First-principles data

one additional Ni atom in a densified amorphous SiO₂ network, total cell charge +3, mean over cells of the lowest-energy site | r²SCAN (remark: the glass is a bond-switching model; charge or spin leaves the guest in some cells; an electronic state is unsure) | Bader charge of Ni 1.42 e | net spin moment 3 μB
iridium monosilicide (IrSi) (Pnma), interstitial Ni atom | r²SCAN | Bader charge of Ni -0.62 e | magnetic moment of Ni 0 μB | relaxation volume 9.8 Å³ | shortest Ni-Si distance 2.16 Å | shortest Ni-Ir distance 2.54 Å
bare Cu(111) surface, Ni atom (in C3NiO3; bonded to 3 C, and to 3 Cu of the surface) of the adsorbed product of the step Ni(CO)4 → Ni(CO)3* + CO*, surface coverage 1.14 nm⁻² | r2SCAN on r2SCAN+rVV10 geometries (remark: the product may have lower forms) | Bader charge of Ni (ground state) 0.36 e | Bader charge of Ni (with the core hole, counting its charge) 0.46 e | adsorbate's gain of Bader electrons with the core hole (which overstates the charge transfer) 0.73
single interstitial Ni atom in a-As₂Se₃, q = 0, cell-to-cell mean | r²SCAN (remark: a learned potential made the glass) | Bader charge of Ni (at the transition state of migration) 0.26 e | net spin moment (at the transition state of migration) 0.0 μB | distance from Ni to its nearest atom (at the transition state of migration) 2.23 Å | strain energy of the glass (at the transition state of migration) 1.08 eV